Computed values

Task: estimate the HSE06 result for K3SbSe3 (P2_13, cubic).
Answer: calculated least direct gap 3.15 eV

Task: estimate the HSE06 result for ordered CaSe0.25S0.75 (Pm-3m, cubic).
Answer: calculated least direct gap 3.30 eV, calculated band gap with spin-orbit coupling 3.23 eV, density 2.91 g/cm³ and energy above competing phases 13 meV/atom